rhombohedral PtTe (space group R-3m, #166) | r2SCAN+D4 | density 11.63 g/cm³ | energy above competing phases -6 meV/atom | states at Fermi level 0.44 per eV per atom
tetragonal Pt5Ni21Hf5Te10 (space group I4, #79) | r2SCAN | density 10.28 g/cm³ | cohesive energy 4.76 eV/atom | states at Fermi level 0.819 per eV per atom
wolframite-type magnesium tungsten oxide | r2SCAN | density 6.89 g/cm³ | energy above competing phases -99 meV/atom | cohesive energy 6.16 eV/atom; vs lab value: density 6.89 g/cm³
orthorhombic iron diboride (FeB2) (space group Pnma, #62) | r2SCAN | density 6.06 g/cm³ | energy above competing phases 40 meV/atom | cohesive energy 5.80 eV/atom
rhombohedral BeB12H12 (space group R-3, #148) | r2SCAN | density 1.13 g/cm³ | energy above competing phases -97 meV/atom | cohesive energy 4.45 eV/atom
Zr2Sn (space group P-62m) | r2SCAN | density 7.22 g/cm³ | energy above competing phases 31 meV/atom | cohesive energy 5.41 eV/atom | states at Fermi level 0.51 per eV per atom
trigonal Al3Y8N6 (space group P-3m1, #164) | r2SCAN | density 5.12 g/cm³ | energy above competing phases 74 meV/atom | cohesive energy 5.74 eV/atom | states at Fermi level 0.15 per eV per atom
hexagonal La5Si3 (space group P6_3/mcm, #193) | r2SCAN | density 5.36 g/cm³ | energy above competing phases 31 meV/atom | cohesive energy 4.85 eV/atom | states at Fermi level 0.69 per eV per atom; vs lab value: La5Si3 (I4/mcm): density 5.828 g/cm³ (X-ray)